Computed values

* Zr$_{2}$WAg [P4/mmm]: MACE-MPA-0 (machine-learned potential) Hill shear modulus 34.91 GPa, Young's modulus (Voigt–Reuss–Hill average) 94.94 GPa, elastic stiffness constant C$_{11}$ 189.8 GPa, elastic stiffness constant C$_{12}$ 106.8 GPa, elastic stiffness constant C$_{13}$ 92.41 GPa, elastic stiffness constant C$_{33}$ 111.0 GPa
* Te$_{2}$O$_{2}$SeS [Pm], +2% (001) biaxial strain, out-of-plane dimension fixed: rev-vdW-DF2 (remark: doubtful: it relaxed to a cell whose proportions differ from the given one's by over 8%) electron band mass 0.25 m₀
* Nb10W [C2/m]: r²SCAN W-site bond length averaged over the 8 nearest neighbours 2.818 Å
* Ni2AgCu2Al5 [C2/m], +1.2% biaxial strain in the (010) plane: r²SCAN (remark: doubtful) strain energy per atom 3.017 meV atom⁻¹